Computed values

GaF3(01-12) at its fivefold site, top Ga atom (originally bonded to 5 F) carrying 1 CO, 2.01 nm² cell; r²SCAN+rVV10; Bader charge of the Ga atom 2.19 e; total Bader charge of the ligands 0.12 e; outward displacement of the Ga atom 0.15 Å; length of the Ga atom's shortest bond to the surface 1.87 Å; number of the Ga atom's remaining bonds to the surface 5